Simulation summary

compound  system  functional  remark  adsorption energy of the unreacted molecule (negative = exothermic) [eV]  energy of reaction between the separated reactants and the separated products [eV]  energy change from the separated reactants to the products as adsorbed, desorption not included [eV]  E_des of the gaseous product [eV]
α-cristobalite SiO2(101), θ(F) = 4.9 nm⁻²  ligand transfer F* + CCl4 → Cl* + CFCl3, which hands Cl to a top Si atom (originally bonded to 3 O and 1 F), lateral cell area of 1.63 nm²  HSE06-D3(BJ)//r2SCAN+rVV10 with a ωB97M-V cluster correction  not checked against measurements  -0.38  0.27  -0.08  0.35